Computed values

Q: What does HSE12s give for Ag1 Co1 Sc2 in P4/mmm, tetragonal?
A: The mean atomic volume is 18.8 Å^3/atom.